DFT results

LDA gives the (110) face of TaMoNiAl (F4̄3m) (8.7 Å thick film) an average DOS within approximately ±0.2 eV of the Fermi level of 0.794 states/eV per atom.